Relaxed structures from a DFT study of the etch step (*Ge)2(*GeH)Ge• + C2F6(g) → (*Ge)2(*GeH)GeF + CF3(CF2)(g) (the dangling bond taking F from C2F6) on Ge(100)-(2×1), with one H on each dimer atom

They can include metastable forms, forms that only their symmetry keeps from distorting, and reference structures, such as a clean host or a free molecule. Many lattices were held, and may come from another functional. Learned potentials proposed many of the starting structures, and made any amorphous part.

A slab (2 C, 6 F, 56 Ge and 23 H atoms, net moment 1 μB), relaxed in r2SCAN+rVV10 with the first 32 atoms held:
87
Lattice="11.3135 0 0 0 11.3135 0 0 0 27.5" pbc="T T F"
H 3.677 0.849 6.007
H 9.331 0.846 6
H 4.808 1.98 6.007
H 10.467 1.982 6
H 0.846 3.674 6
H 6.505 3.677 6.007
H 1.982 4.811 6
H 7.637 4.808 6.007
H 3.674 6.503 6
H 9.334 6.505 6.007
H 4.811 7.639 6
H 10.465 7.637 6.007
H 0.849 9.334 6.007
H 6.503 9.331 6
H 1.98 10.465 6.007
H 7.639 10.467 6
Ge 2.828 0 6.937
Ge 8.485 0 6.937
Ge 0 2.828 6.937
Ge 5.657 2.828 6.937
Ge 2.828 5.657 6.937
Ge 8.485 5.657 6.937
Ge 0 8.485 6.937
Ge 5.657 8.485 6.937
Ge 1.414 1.414 8.352
Ge 7.071 1.414 8.352
Ge 4.243 4.243 8.352
Ge 9.899 4.243 8.352
Ge 1.414 7.071 8.352
Ge 7.071 7.071 8.352
Ge 4.243 9.899 8.352
Ge 9.899 9.899 8.352
Ge 11.29 0.024 9.762
Ge 2.81 2.847 9.763
Ge 8.507 2.807 9.765
Ge 0.022 5.634 9.761
Ge 5.633 5.681 9.763
Ge 2.851 8.462 9.764
Ge 8.466 8.503 9.764
Ge 5.68 11.291 9.761
Ge 4.245 1.412 11.097
Ge 7.069 4.245 11.095
Ge 9.901 7.068 11.097
Ge 1.414 9.9 11.092
Ge 9.9 1.414 11.264
Ge 1.417 4.241 11.256
Ge 4.243 7.072 11.266
Ge 7.071 9.896 11.258
Ge 5.666 2.829 12.463
Ge 8.487 5.646 12.467
Ge 0 8.486 12.458
Ge 2.83 11.31 12.46
Ge 0.007 2.828 12.722
Ge 2.827 5.655 12.723
Ge 5.658 8.486 12.728
Ge 8.485 11.307 12.72
Ge 1.497 1.33 14.017
Ge 6.996 1.487 14.016
Ge 4.327 4.174 14.021
Ge 9.828 4.316 14.022
Ge 7.141 6.985 14.024
Ge 1.331 7.151 14.017
Ge 9.981 9.818 14.019
Ge 4.164 9.981 14.027
Ge 5.128 0.538 15.28
Ge 3.358 2.304 15.272
Ge 7.968 3.344 15.275
Ge 6.188 5.124 15.314
Ge 10.783 6.187 15.283
Ge 9.011 7.954 15.277
Ge 2.297 9.013 15.283
Ge 0.53 10.784 15.281
H 5.52 0.181 16.731
H 2.976 2.686 16.722
H 8.36 2.947 16.718
H 11.168 5.809 16.732
H 8.621 8.334 16.725
H 2.664 8.627 16.734
H 0.148 11.166 16.731
F 4.732 6.756 18.449
F 4.877 9.49 18.395
F 3.032 7.701 19.417
C 4.343 7.477 19.502
C 5.105 8.822 19.527
F 6.414 8.601 19.645
F 4.596 6.793 20.618
F 4.692 9.559 20.557

A slab (2 C, 6 F, 56 Ge and 23 H atoms, net moment 1 μB), relaxed in r2SCAN+rVV10 with the first 32 atoms held:
87
Lattice="11.3135 0 0 0 11.3135 0 0 0 27.5" pbc="T T F"
H 3.677 0.849 6.007
H 9.331 0.846 6
H 4.808 1.98 6.007
H 10.467 1.982 6
H 0.846 3.674 6
H 6.505 3.677 6.007
H 1.982 4.811 6
H 7.637 4.808 6.007
H 3.674 6.503 6
H 9.334 6.505 6.007
H 4.811 7.639 6
H 10.465 7.637 6.007
H 0.849 9.334 6.007
H 6.503 9.331 6
H 1.98 10.465 6.007
H 7.639 10.467 6
Ge 2.828 0 6.937
Ge 8.485 0 6.937
Ge 0 2.828 6.937
Ge 5.657 2.828 6.937
Ge 2.828 5.657 6.937
Ge 8.485 5.657 6.937
Ge 0 8.485 6.937
Ge 5.657 8.485 6.937
Ge 1.414 1.414 8.352
Ge 7.071 1.414 8.352
Ge 4.243 4.243 8.352
Ge 9.899 4.243 8.352
Ge 1.414 7.071 8.352
Ge 7.071 7.071 8.352
Ge 4.243 9.899 8.352
Ge 9.899 9.899 8.352
Ge 11.29 0.024 9.762
Ge 2.809 2.85 9.762
Ge 8.506 2.809 9.767
Ge 0.02 5.635 9.759
Ge 5.634 5.681 9.764
Ge 2.851 8.464 9.765
Ge 8.463 8.504 9.763
Ge 5.678 11.292 9.759
Ge 4.245 1.412 11.093
Ge 7.069 4.248 11.099
Ge 9.899 7.068 11.095
Ge 1.414 9.902 11.093
Ge 9.899 1.414 11.264
Ge 1.414 4.245 11.253
Ge 4.245 7.072 11.267
Ge 7.067 9.897 11.256
Ge 5.656 2.828 12.462
Ge 8.481 5.663 12.472
Ge 0.001 8.484 12.456
Ge 2.832 11.312 12.46
Ge 0.009 2.831 12.718
Ge 2.822 5.658 12.721
Ge 5.655 8.491 12.731
Ge 8.482 11.304 12.718
Ge 1.497 1.334 14.015
Ge 6.989 1.478 14.014
Ge 4.294 4.147 14.02
Ge 9.832 4.322 14.015
Ge 7.163 7.023 14.04
Ge 1.333 7.154 14.019
Ge 9.981 9.818 14.012
Ge 4.16 9.98 14.029
Ge 6.223 5.081 15.209
Ge 5.13 0.525 15.293
Ge 3.355 2.285 15.295
Ge 7.993 3.316 15.27
Ge 10.791 6.183 15.287
Ge 9.036 7.964 15.3
Ge 2.287 9.022 15.281
Ge 0.525 10.788 15.271
H 5.52 0.152 16.74
H 2.971 2.674 16.74
H 8.329 2.981 16.74
H 11.18 5.798 16.732
H 8.672 8.357 16.747
H 2.63 8.661 16.74
H 0.145 11.166 16.721
F 5.808 5.444 16.897
F 5.382 8.336 17.141
C 5.528 8.153 18.461
F 6.81 7.904 18.726
F 3.369 7.2 18.75
C 4.666 7.011 18.943
F 5.195 9.315 19.065
F 4.927 6.63 20.181

A slab (2 C, 6 F, 56 Ge and 23 H atoms, net moment 1 μB), relaxed in r2SCAN+rVV10 with the first 32 atoms held:
87
Lattice="11.3135 0 0 0 11.3135 0 0 0 27.5" pbc="T T F"
H 3.677 0.849 6.007
H 9.331 0.846 6
H 4.808 1.98 6.007
H 10.467 1.982 6
H 0.846 3.674 6
H 6.505 3.677 6.007
H 1.982 4.811 6
H 7.637 4.808 6.007
H 3.674 6.503 6
H 9.334 6.505 6.007
H 4.811 7.639 6
H 10.465 7.637 6.007
H 0.849 9.334 6.007
H 6.503 9.331 6
H 1.98 10.465 6.007
H 7.639 10.467 6
Ge 2.828 0 6.937
Ge 8.485 0 6.937
Ge 0 2.828 6.937
Ge 5.657 2.828 6.937
Ge 2.828 5.657 6.937
Ge 8.485 5.657 6.937
Ge 0 8.485 6.937
Ge 5.657 8.485 6.937
Ge 1.414 1.414 8.352
Ge 7.071 1.414 8.352
Ge 4.243 4.243 8.352
Ge 9.899 4.243 8.352
Ge 1.414 7.071 8.352
Ge 7.071 7.071 8.352
Ge 4.243 9.899 8.352
Ge 9.899 9.899 8.352
Ge 11.29 0.024 9.763
Ge 2.81 2.848 9.766
Ge 8.505 2.808 9.767
Ge 0.023 5.633 9.762
Ge 5.633 5.681 9.764
Ge 2.852 8.463 9.764
Ge 8.465 8.503 9.765
Ge 5.68 11.29 9.762
Ge 4.247 1.413 11.099
Ge 7.068 4.246 11.099
Ge 9.9 7.066 11.097
Ge 1.415 9.9 11.09
Ge 9.899 1.414 11.264
Ge 1.416 4.242 11.261
Ge 4.243 7.072 11.267
Ge 7.07 9.895 11.261
Ge 5.665 2.831 12.471
Ge 8.483 5.649 12.473
Ge 0.002 8.485 12.454
Ge 2.829 11.312 12.46
Ge 0.003 2.83 12.726
Ge 2.828 5.657 12.729
Ge 5.657 8.485 12.734
Ge 8.481 11.31 12.723
Ge 1.495 1.333 14.016
Ge 6.994 1.488 14.026
Ge 4.325 4.177 14.033
Ge 9.825 4.318 14.029
Ge 7.139 6.986 14.038
Ge 1.33 7.154 14.019
Ge 9.981 9.817 14.01
Ge 4.159 9.981 14.027
Ge 5.124 0.534 15.286
Ge 3.356 2.302 15.279
Ge 7.964 3.347 15.287
Ge 6.184 5.126 15.331
Ge 10.783 6.189 15.285
Ge 9.016 7.959 15.277
Ge 2.287 9.021 15.282
Ge 0.522 10.789 15.278
H 5.508 0.166 16.738
H 2.97 2.677 16.729
H 8.359 2.95 16.728
H 11.167 5.816 16.736
H 8.661 8.359 16.727
H 2.64 8.641 16.736
H 0.139 11.168 16.728
F 5.646 8.433 16.872
C 5.537 7.95 18.114
F 4.491 7.128 18.171
F 6.643 7.272 18.417
F 4.247 9.803 18.804
C 5.349 9.118 19.109
F 6.402 9.933 19.05
F 5.236 8.639 20.348

A slab (2 C, 6 F, 56 Ge and 23 H atoms, net moment 1 μB), relaxed in r2SCAN+rVV10 with the first 32 atoms held:
87
Lattice="11.3135 0 0 0 11.3135 0 0 0 27.5" pbc="T T F"
H 3.677 0.849 6.007
H 9.331 0.846 6
H 4.808 1.98 6.007
H 10.467 1.982 6
H 0.846 3.674 6
H 6.505 3.677 6.007
H 1.982 4.811 6
H 7.637 4.808 6.007
H 3.674 6.503 6
H 9.334 6.505 6.007
H 4.811 7.639 6
H 10.465 7.637 6.007
H 0.849 9.334 6.007
H 6.503 9.331 6
H 1.98 10.465 6.007
H 7.639 10.467 6
Ge 2.828 0 6.937
Ge 8.485 0 6.937
Ge 0 2.828 6.937
Ge 5.657 2.828 6.937
Ge 2.828 5.657 6.937
Ge 8.485 5.657 6.937
Ge 0 8.485 6.937
Ge 5.657 8.485 6.937
Ge 1.414 1.414 8.352
Ge 7.071 1.414 8.352
Ge 4.243 4.243 8.352
Ge 9.899 4.243 8.352
Ge 1.414 7.071 8.352
Ge 7.071 7.071 8.352
Ge 4.243 9.899 8.352
Ge 9.899 9.899 8.352
Ge 11.29 0.023 9.762
Ge 2.81 2.849 9.765
Ge 8.506 2.808 9.766
Ge 0.023 5.633 9.763
Ge 5.633 5.681 9.764
Ge 2.852 8.462 9.763
Ge 8.466 8.503 9.765
Ge 5.681 11.29 9.762
Ge 4.247 1.413 11.097
Ge 7.068 4.246 11.097
Ge 9.901 7.068 11.099
Ge 1.414 9.899 11.088
Ge 9.899 1.414 11.264
Ge 1.417 4.243 11.261
Ge 4.242 7.071 11.266
Ge 7.072 9.896 11.26
Ge 5.665 2.83 12.47
Ge 8.484 5.648 12.47
Ge 0.004 8.486 12.46
Ge 2.828 11.311 12.454
Ge 0.004 2.83 12.724
Ge 2.828 5.658 12.73
Ge 5.656 8.486 12.729
Ge 8.483 11.309 12.724
Ge 1.497 1.331 14.011
Ge 6.995 1.488 14.026
Ge 4.325 4.173 14.032
Ge 9.826 4.319 14.026
Ge 7.139 6.988 14.032
Ge 1.334 7.154 14.025
Ge 9.981 9.818 14.017
Ge 4.16 9.984 14.019
Ge 5.124 0.532 15.284
Ge 3.354 2.298 15.276
Ge 7.968 3.347 15.286
Ge 6.188 5.126 15.324
Ge 10.783 6.188 15.284
Ge 9.013 7.956 15.277
Ge 2.295 9.024 15.284
Ge 0.526 10.79 15.281
H 5.501 0.148 16.734
H 2.953 2.656 16.724
H 8.364 2.951 16.728
H 11.155 5.806 16.735
H 8.64 8.342 16.727
H 2.674 8.661 16.738
H 0.148 11.18 16.729
F 2.935 5.658 16.93
C 3.393 5.733 18.184
F 4.187 6.796 18.294
F 4.094 4.633 18.459
F 1.501 6.954 18.886
F 1.412 4.789 19.05
C 2.204 5.856 19.164
F 2.656 5.932 20.415

A slab (2 C, 6 F, 56 Ge and 23 H atoms, net moment 1 μB), relaxed in r2SCAN+rVV10 with the first 32 atoms held:
87
Lattice="11.3135 0 0 0 11.3135 0 0 0 27.5" pbc="T T F"
H 3.677 0.849 6.007
H 9.331 0.846 6
H 4.808 1.98 6.007
H 10.467 1.982 6
H 0.846 3.674 6
H 6.505 3.677 6.007
H 1.982 4.811 6
H 7.637 4.808 6.007
H 3.674 6.503 6
H 9.334 6.505 6.007
H 4.811 7.639 6
H 10.465 7.637 6.007
H 0.849 9.334 6.007
H 6.503 9.331 6
H 1.98 10.465 6.007
H 7.639 10.467 6
Ge 2.828 0 6.937
Ge 8.485 0 6.937
Ge 0 2.828 6.937
Ge 5.657 2.828 6.937
Ge 2.828 5.657 6.937
Ge 8.485 5.657 6.937
Ge 0 8.485 6.937
Ge 5.657 8.485 6.937
Ge 1.414 1.414 8.352
Ge 7.071 1.414 8.352
Ge 4.243 4.243 8.352
Ge 9.899 4.243 8.352
Ge 1.414 7.071 8.352
Ge 7.071 7.071 8.352
Ge 4.243 9.899 8.352
Ge 9.899 9.899 8.352
Ge 11.29 0.024 9.762
Ge 2.81 2.849 9.766
Ge 8.506 2.808 9.766
Ge 0.023 5.633 9.763
Ge 5.634 5.68 9.764
Ge 2.853 8.462 9.763
Ge 8.465 8.504 9.765
Ge 5.68 11.291 9.762
Ge 4.247 1.414 11.099
Ge 7.07 4.247 11.098
Ge 9.901 7.069 11.098
Ge 1.417 9.901 11.088
Ge 9.9 1.415 11.264
Ge 1.417 4.242 11.262
Ge 4.244 7.072 11.266
Ge 7.071 9.898 11.261
Ge 5.668 2.83 12.471
Ge 8.484 5.65 12.472
Ge 0.007 8.486 12.453
Ge 2.831 11.31 12.46
Ge 0.004 2.829 12.727
Ge 2.83 5.658 12.728
Ge 5.658 8.486 12.73
Ge 8.485 11.31 12.724
Ge 1.498 1.332 14.016
Ge 6.996 1.488 14.028
Ge 4.325 4.175 14.031
Ge 9.826 4.32 14.028
Ge 7.142 6.991 14.035
Ge 1.333 7.153 14.018
Ge 9.987 9.819 14.008
Ge 4.163 9.98 14.026
Ge 5.127 0.531 15.288
Ge 3.359 2.3 15.279
Ge 7.964 3.35 15.288
Ge 6.185 5.129 15.322
Ge 10.786 6.189 15.284
Ge 9.023 7.961 15.271
Ge 2.294 9.017 15.282
Ge 0.528 10.786 15.279
H 5.507 0.157 16.74
H 2.973 2.672 16.729
H 8.358 2.957 16.731
H 11.168 5.816 16.735
H 8.673 8.37 16.718
H 2.655 8.639 16.737
H 0.143 11.166 16.728
F 5.684 8.417 16.992
F 4.524 7.087 18.262
C 5.347 8.136 18.254
F 7.242 6.759 18.555
F 4.722 9.189 18.78
C 6.614 7.813 19.08
F 7.436 8.862 19.075
F 6.273 7.533 20.337

A slab (2 C, 6 F, 56 Ge and 23 H atoms, net moment 1 μB), relaxed in r2SCAN+rVV10 with the first 32 atoms held:
87
Lattice="11.3135 0 0 0 11.3135 0 0 0 27.5" pbc="T T F"
H 3.677 0.849 6.007
H 9.331 0.846 6
H 4.808 1.98 6.007
H 10.467 1.982 6
H 0.846 3.674 6
H 6.505 3.677 6.007
H 1.982 4.811 6
H 7.637 4.808 6.007
H 3.674 6.503 6
H 9.334 6.505 6.007
H 4.811 7.639 6
H 10.465 7.637 6.007
H 0.849 9.334 6.007
H 6.503 9.331 6
H 1.98 10.465 6.007
H 7.639 10.467 6
Ge 2.828 0 6.937
Ge 8.485 0 6.937
Ge 0 2.828 6.937
Ge 5.657 2.828 6.937
Ge 2.828 5.657 6.937
Ge 8.485 5.657 6.937
Ge 0 8.485 6.937
Ge 5.657 8.485 6.937
Ge 1.414 1.414 8.352
Ge 7.071 1.414 8.352
Ge 4.243 4.243 8.352
Ge 9.899 4.243 8.352
Ge 1.414 7.071 8.352
Ge 7.071 7.071 8.352
Ge 4.243 9.899 8.352
Ge 9.899 9.899 8.352
Ge 11.29 0.023 9.763
Ge 8.506 2.808 9.766
Ge 2.809 2.851 9.765
Ge 0.023 5.634 9.763
Ge 5.632 5.681 9.764
Ge 2.85 8.463 9.764
Ge 8.466 8.504 9.765
Ge 5.68 11.291 9.761
Ge 4.245 1.414 11.095
Ge 7.067 4.246 11.097
Ge 9.902 7.069 11.099
Ge 1.413 9.899 11.092
Ge 9.9 1.415 11.265
Ge 1.416 4.244 11.263
Ge 4.241 7.071 11.267
Ge 7.072 9.898 11.259
Ge 2.828 0 12.455
Ge 5.664 2.83 12.47
Ge 8.483 5.649 12.468
Ge 0.005 8.485 12.464
Ge 0.004 2.831 12.727
Ge 2.827 5.658 12.733
Ge 5.655 8.488 12.726
Ge 8.484 11.31 12.725
Ge 1.498 1.333 14.016
Ge 6.995 1.489 14.026
Ge 4.324 4.173 14.033
Ge 9.823 4.321 14.025
Ge 7.138 6.992 14.028
Ge 1.333 7.153 14.034
Ge 9.982 9.82 14.019
Ge 4.161 9.984 14.016
Ge 5.126 0.529 15.283
Ge 3.359 2.297 15.28
Ge 7.962 3.351 15.285
Ge 6.186 5.131 15.316
Ge 10.774 6.19 15.287
Ge 9.008 7.96 15.278
Ge 2.3 9.025 15.285
Ge 0.529 10.79 15.283
H 5.503 0.144 16.733
H 2.975 2.658 16.733
H 8.357 2.96 16.729
H 11.128 5.802 16.74
H 8.627 8.341 16.728
H 2.695 8.672 16.736
H 0.151 11.177 16.732
F 2.754 5.627 16.932
C 2.629 5.737 18.258
F 4.577 7.061 18.377
F 1.827 6.764 18.538
F 2.088 4.618 18.738
F 4.805 4.917 18.654
C 4.019 5.966 18.895
F 3.891 6.122 20.213
